{"formula": "interstitial H in a-InGaZnO4 at a reduced density of 5.24 g/cm³", "case": "S7 (168-atom structural model)", "xc": "HSE06 + transition-state theory with r²SCAN prefactors", "remark": "a learned potential made the glass; the activation energy is too high, to judge by measurements", "log10 defect diffusivity (cm²/s), 100 °C, EF at conduction band minimum, trapping at q = -1": -17.0, "log10 defect diffusivity (cm²/s), 200 °C, EF at conduction band minimum, trapping at q = -1": -13.8, "log10 defect diffusivity (cm²/s), 300 °C, EF at conduction band minimum, trapping at q = -1": -11.8, "log10 defect diffusivity (cm²/s), 400 °C, EF at conduction band minimum, trapping at q = -1": -10.3}
{"formula": "a-Ga-Zn-O (Ga:Zn = 5:1) containing an H_i defect", "case": "S4 (174-atom structural model)", "xc": "HSE06 (relaxed in HSE06) + transition-state theory with r²SCAN prefactors", "remark": "a learned potential made the glass; the activation energy is too high, to judge by measurements", "log10 D (cm²/s) at 100 °C, q = +1": -22.2, "log10 D (cm²/s) at 200 °C, q = +1": -17.7, "log10 D (cm²/s) at 300 °C, q = +1": -14.7, "log10 D (cm²/s) at 400 °C, q = +1": -12.7}
{"formula": "oxygen vacancy in amorphous In–Ga–Zn–O (In:Ga:Zn = 3:1:1)", "case": "S4 (168-atom structural model)", "xc": "HSE06 + transition-state theory with r²SCAN prefactors", "remark": "a learned potential made the glass; not checked against measurements; the highest saddle's energy is only estimated", "log10 D (cm²/s) at 100 °C, q = +2": -17.9, "log10 D (cm²/s) at 200 °C, q = +2": -14.4, "log10 D (cm²/s) at 300 °C, q = +2": -12.2, "log10 D (cm²/s) at 400 °C, q = +2": -10.7}
{"formula": "oxygen vacancy in amorphous In–Ga–Zn–O (In:Ga:Zn = 1:1:2)", "case": "S4 (162-atom structural model)", "xc": "HISS + transition-state theory with r²SCAN prefactors", "remark": "a learned potential made the glass; not checked against measurements; corrected for the glass's own relaxation", "log10 D (cm²/s) at 100 °C, q = +2": -16.8, "log10 D (cm²/s) at 200 °C, q = +2": -13.8, "log10 D (cm²/s) at 300 °C, q = +2": -11.8, "log10 D (cm²/s) at 400 °C, q = +2": -10.5}
{"formula": "oxygen vacancy in amorphous In–Ga–Zn–O (In:Ga:Zn = 1:4:1)", "case": "sample average", "xc": "DD-PBE0 + transition-state theory with r²SCAN prefactors", "remark": "a learned potential made the glass; not checked against measurements", "log10 D (cm²/s) at 100 °C, q = +2": -22.7, "log10 D (cm²/s) at 200 °C, q = +2": -18.2, "log10 D (cm²/s) at 300 °C, q = +2": -15.3, "log10 D (cm²/s) at 400 °C, q = +2": -13.3}
{"formula": "an O vacancy in amorphous In-Ga-Zn oxide (In:Ga:Zn = 2:1:1)", "case": "171-atom sample no. 7", "xc": "HISS + transition-state theory with r²SCAN prefactors", "remark": "a learned potential made the glass; not checked against measurements; the highest saddle's energy is only estimated; corrected for the glass's own relaxation", "log10 defect diffusivity (cm²/s), 100 °C, EF at conduction band minimum, trapping at q = 0": -19.7, "log10 defect diffusivity (cm²/s), 200 °C, EF at conduction band minimum, trapping at q = 0": -15.8, "log10 defect diffusivity (cm²/s), 300 °C, EF at conduction band minimum, trapping at q = 0": -13.3, "log10 defect diffusivity (cm²/s), 400 °C, EF at conduction band minimum, trapping at q = 0": -11.6}
{"formula": "H interstitial in amorphous In-Ga-Zn-O (In:Ga:Zn = 2:3:1)", "case": "S7 (174-atom structural model)", "xc": "HISS + transition-state theory with r²SCAN prefactors", "remark": "a learned potential made the glass; the activation energy is too high, to judge by measurements", "log10 D (cm²/s) at 100 °C, q = +1": -21.1, "log10 D (cm²/s) at 200 °C, q = +1": -17.0, "log10 D (cm²/s) at 300 °C, q = +1": -14.3, "log10 D (cm²/s) at 400 °C, q = +1": -12.5}
{"formula": "H interstitial in amorphous In-Ga-Zn-O (In:Ga:Zn = 1:2:1)", "case": "S2 (171-atom structural model)", "xc": "HSE06 (relaxed in HSE06) + transition-state theory with r²SCAN prefactors", "remark": "a learned potential made the glass; the activation energy is too high, to judge by measurements", "log10 D (cm²/s) at 100 °C, q = +1": -20.0, "log10 D (cm²/s) at 200 °C, q = +1": -16.1, "log10 D (cm²/s) at 300 °C, q = +1": -13.6, "log10 D (cm²/s) at 400 °C, q = +1": -11.8}
{"formula": "oxygen vacancy in amorphous gallium–zinc oxide (Ga:Zn atomic ratio 1:1)", "case": "S3 (162-atom structural model)", "xc": "r²SCAN + transition-state theory", "remark": "a learned potential made the glass; not checked against measurements", "log10 defect diffusivity (cm²/s), 100 °C, EF at conduction band minimum, trapping at q = 0": -20.3, "log10 defect diffusivity (cm²/s), 200 °C, EF at conduction band minimum, trapping at q = 0": -15.9, "log10 defect diffusivity (cm²/s), 300 °C, EF at conduction band minimum, trapping at q = 0": -13.2, "log10 defect diffusivity (cm²/s), 400 °C, EF at conduction band minimum, trapping at q = 0": -11.3}
{"formula": "oxygen vacancy in amorphous gallium–zinc oxide (Ga:Zn atomic ratio 1:2)", "case": "S2 (156-atom structural model)", "xc": "HSE06 (relaxed in HSE06) + transition-state theory with r²SCAN prefactors", "remark": "a learned potential made the glass; not checked against measurements; corrected for the glass's own relaxation", "log10 D (cm²/s) at 100 °C, q = +2": -27.1, "log10 D (cm²/s) at 200 °C, q = +2": -21.9, "log10 D (cm²/s) at 300 °C, q = +2": -18.4, "log10 D (cm²/s) at 400 °C, q = +2": -16.0}
{"formula": "an O vacancy in amorphous In-Ga-Zn oxide (In:Ga:Zn = 2:1:2)", "case": "161-atom sample no. 2", "xc": "DD-PBE0 + transition-state theory with r²SCAN prefactors", "remark": "a learned potential made the glass; not checked against measurements", "log10 D (cm²/s) at 100 °C, q = +2": -20.2, "log10 D (cm²/s) at 200 °C, q = +2": -16.2, "log10 D (cm²/s) at 300 °C, q = +2": -13.6, "log10 D (cm²/s) at 400 °C, q = +2": -11.8}
{"formula": "a-Ga-Zn-O (Ga:Zn = 2:1) containing an H_i defect", "case": "S2 (168-atom structural model)", "xc": "r²SCAN + transition-state theory", "remark": "a learned potential made the glass; the activation energy is too high, to judge by measurements", "log10 D (cm²/s) at 100 °C, q = +1": -16.3, "log10 D (cm²/s) at 200 °C, q = +1": -13.2, "log10 D (cm²/s) at 300 °C, q = +1": -11.2, "log10 D (cm²/s) at 400 °C, q = +1": -9.8}
{"formula": "interstitial H in amorphous In-Ga oxide (In:Ga = 1:5)", "case": "180-atom sample no. 7", "xc": "r²SCAN + transition-state theory", "remark": "a learned potential made the glass; the activation energy is too high, to judge by measurements", "log10 defect diffusivity (cm²/s), 100 °C, EF at conduction band minimum, trapping at q = -1": -17.5, "log10 defect diffusivity (cm²/s), 200 °C, EF at conduction band minimum, trapping at q = -1": -14.1, "log10 defect diffusivity (cm²/s), 300 °C, EF at conduction band minimum, trapping at q = -1": -11.9, "log10 defect diffusivity (cm²/s), 400 °C, EF at conduction band minimum, trapping at q = -1": -10.4}
{"formula": "oxygen vacancy in amorphous In–Ga–Zn–O (In:Ga:Zn = 10:1:1)", "case": "sample average", "xc": "DD-PBE0 + transition-state theory with r²SCAN prefactors", "remark": "a learned potential made the glass; not checked against measurements", "log10 D (cm²/s) at 100 °C, q = +2": -18.9, "log10 D (cm²/s) at 200 °C, q = +2": -15.3, "log10 D (cm²/s) at 300 °C, q = +2": -13.0, "log10 D (cm²/s) at 400 °C, q = +2": -11.3}
{"formula": "an O vacancy in amorphous Ga2O3", "case": "180-atom sample no. 1", "xc": "HSE06 (relaxed in HSE06) + transition-state theory with r²SCAN prefactors", "remark": "a learned potential made the glass; not checked against measurements", "log10 defect diffusivity (cm²/s), 100 °C, EF at conduction band minimum, trapping at q = 0": -36.6, "log10 defect diffusivity (cm²/s), 200 °C, EF at conduction band minimum, trapping at q = 0": -28.8, "log10 defect diffusivity (cm²/s), 300 °C, EF at conduction band minimum, trapping at q = 0": -23.8, "log10 defect diffusivity (cm²/s), 400 °C, EF at conduction band minimum, trapping at q = 0": -20.2}
{"formula": "oxygen vacancy in amorphous indium–gallium oxide (In:Ga atomic ratio 1:1)", "case": "S6 (180-atom structural model)", "xc": "HSE06 (relaxed in HSE06) + transition-state theory with r²SCAN prefactors", "remark": "a learned potential made the glass; not checked against measurements", "log10 defect diffusivity (cm²/s), 100 °C, EF at conduction band minimum, trapping at q = 0": -19.6, "log10 defect diffusivity (cm²/s), 200 °C, EF at conduction band minimum, trapping at q = 0": -15.5, "log10 defect diffusivity (cm²/s), 300 °C, EF at conduction band minimum, trapping at q = 0": -12.9, "log10 defect diffusivity (cm²/s), 400 °C, EF at conduction band minimum, trapping at q = 0": -11.0}
{"formula": "oxygen vacancy in amorphous In–Ga–Zn–O (In:Ga:Zn = 2:1:3)", "case": "S2 (162-atom structural model)", "xc": "DD-PBE0 + transition-state theory with r²SCAN prefactors", "remark": "a learned potential made the glass; not checked against measurements; corrected for the glass's own relaxation", "log10 defect diffusivity (cm²/s), 300 °C, EF at conduction band minimum, trapping at q = 0": -8.5}
{"formula": "oxygen vacancy in amorphous indium–zinc oxide (In:Zn atomic ratio 1:5)", "case": "sample average", "xc": "HSE06 + transition-state theory with r²SCAN prefactors", "remark": "a learned potential made the glass; not checked against measurements", "log10 D (cm²/s) at 100 °C, q = +2": -18.3, "log10 D (cm²/s) at 200 °C, q = +2": -14.7, "log10 D (cm²/s) at 300 °C, q = +2": -12.3, "log10 D (cm²/s) at 400 °C, q = +2": -10.6}
{"formula": "H interstitial in amorphous In-Ga-Zn-O (In:Ga:Zn = 4:1:1)", "case": "S1 (174-atom structural model)", "xc": "DD-PBE0 + transition-state theory with r²SCAN prefactors", "remark": "a learned potential made the glass; the activation energy is too high, to judge by measurements", "log10 D (cm²/s) at 100 °C, q = +1": -22.3, "log10 D (cm²/s) at 200 °C, q = +1": -17.8, "log10 D (cm²/s) at 300 °C, q = +1": -14.9, "log10 D (cm²/s) at 400 °C, q = +1": -12.8}
{"formula": "interstitial H in amorphous In-Ga-Zn oxide (In:Ga:Zn = 2:2:1)", "case": "168-atom sample no. 5", "xc": "HSE06 (relaxed in HSE06) + transition-state theory with r²SCAN prefactors", "remark": "a learned potential made the glass; the activation energy is too high, to judge by measurements", "log10 D (cm²/s) at 100 °C, q = +1": -17.9, "log10 D (cm²/s) at 200 °C, q = +1": -14.3, "log10 D (cm²/s) at 300 °C, q = +1": -11.9, "log10 D (cm²/s) at 400 °C, q = +1": -10.3}
{"formula": "H interstitial in amorphous In-Ga-Zn-O (In:Ga:Zn = 1:3:6)", "case": "sample average", "xc": "r²SCAN + transition-state theory", "remark": "a learned potential made the glass; the activation energy is too high, to judge by measurements", "log10 defect diffusivity (cm²/s), 100 °C, EF at conduction band minimum, trapping at q = -1": -16.1, "log10 defect diffusivity (cm²/s), 200 °C, EF at conduction band minimum, trapping at q = -1": -13.0, "log10 defect diffusivity (cm²/s), 300 °C, EF at conduction band minimum, trapping at q = -1": -11.0, "log10 defect diffusivity (cm²/s), 400 °C, EF at conduction band minimum, trapping at q = -1": -9.6}
{"formula": "oxygen vacancy in amorphous indium–gallium oxide (In:Ga atomic ratio 1:2)", "case": "S8 (180-atom structural model)", "xc": "r²SCAN + transition-state theory", "remark": "a learned potential made the glass; not checked against measurements; corrected for the glass's own relaxation; a lower path may be missing", "log10 defect diffusivity (cm²/s), 100 °C, EF at conduction band minimum, trapping at q = 0": -26.8, "log10 defect diffusivity (cm²/s), 200 °C, EF at conduction band minimum, trapping at q = 0": -21.1, "log10 defect diffusivity (cm²/s), 300 °C, EF at conduction band minimum, trapping at q = 0": -17.3, "log10 defect diffusivity (cm²/s), 400 °C, EF at conduction band minimum, trapping at q = 0": -14.8}
{"formula": "a-Ga-Zn-O (Ga:Zn = 1:5) containing an H_i defect", "case": "S2 (150-atom structural model)", "xc": "HSE06 + transition-state theory with r²SCAN prefactors", "remark": "a learned potential made the glass; the activation energy is too high, to judge by measurements", "log10 D (cm²/s) at 100 °C, q = +1": -18.3, "log10 D (cm²/s) at 200 °C, q = +1": -14.7, "log10 D (cm²/s) at 300 °C, q = +1": -12.4, "log10 D (cm²/s) at 400 °C, q = +1": -10.7}
{"formula": "oxygen vacancy in amorphous indium–zinc oxide (In:Zn atomic ratio 1:1)", "case": "S6 (162-atom structural model)", "xc": "DD-PBE0 + transition-state theory with r²SCAN prefactors", "remark": "a learned potential made the glass; not checked against measurements", "log10 defect diffusivity (cm²/s), 100 °C, EF at conduction band minimum, trapping at q = 0": -19.8, "log10 defect diffusivity (cm²/s), 200 °C, EF at conduction band minimum, trapping at q = 0": -15.9, "log10 defect diffusivity (cm²/s), 300 °C, EF at conduction band minimum, trapping at q = 0": -13.4, "log10 defect diffusivity (cm²/s), 400 °C, EF at conduction band minimum, trapping at q = 0": -11.7}